LAK gives the Cu-Ag-Al compound Cu3Ag3Al2 (#189) a N(E) within ~0.2 eV of EF of 0.216 states/eV per atom.
r2SCAN+rVV10 predicts that the scandium cobalt boride ScCo2B2 (#70) has a N(E) within ~0.2 eV of EF of 0.504 states/eV per atom.
r²SCAN gives the Sc-Zr-Al compound ScZrAl4 (#216) (constrained to the ScZrGa4 lattice) a N(E) within ~0.2 eV of EF of 0.348 states/eV per atom, an isotropically averaged Drude plasma energy of 2.820 eV and an orientation-averaged ρλ product of 25.70 10⁻¹⁶ Ω m².
HSE predicts that the hafnium molybdenum selenide HfMoSe4 (#12) has a N(E) within ~0.2 eV of EF of 0.155 states/eV per atom, a spin polarization P close to the Fermi level of 85.50 % and a largest on-site spin moment of 1.883 μB.
GGA-PBEsol gives TaMoVCrC2 (#99) (-2% axial strain in the [110] direction) a N(E) within ~0.2 eV of EF of 0.540 states/eV per atom, an energy relative to the unstrained structure of 9.060 meV atom⁻¹ and a uniaxial stress (tension positive) of -12.92 GPa.
HSE predicts that the tin germanide SnGe3 (#115) has a N(E) within ~0.2 eV of EF of 0.010 states/eV per atom.
GGA-PBEsol gives the Ag-Al compound AgAl5 (#123) a N(E) within ~0.2 eV of EF of 0.375 states/eV per atom, an isotropically averaged Drude plasma energy of 9.685 eV, an unscreened plasma energy in the basal plane of 10.57 eV, a Drude ħω_p (c-axis component) of 7.599 eV, an orientation-averaged ρλ product of 6.798 10⁻¹⁶ Ω m² and a product of resistivity and electron mean free path in the ab plane of 5.811 10⁻¹⁶ Ω m².
LDA gives Hf2Ta2C3N (#47) a N(E) within ~0.2 eV of EF of 0.221 states/eV per atom.
GGA-PBEsol gives the magnesium yttrium carbide MgY3C (#221) a N(E) within ~0.2 eV of EF of 1.378 states/eV per atom, a modulus of rigidity (Hill average) of 35.09 GPa, a VRH Young's modulus of 90.02 GPa, an elastic modulus C11 of 103.2 GPa, an elastic modulus C12 of 52.00 GPa and an elastic modulus C44 of 43.31 GPa.
AM05 gives the La-Ga compound La3Ga2 (#139) a N(E) within ~0.2 eV of EF of 1.073 states/eV per atom.
HSE gives the indium nitride In2N (#186) a N(E) within ~0.2 eV of EF of 0.192 states/eV per atom.
HISS+SOC gives TaWZr2C4 (P2/m) a N(E) within ~0.2 eV of EF of 0.233 states/eV per atom.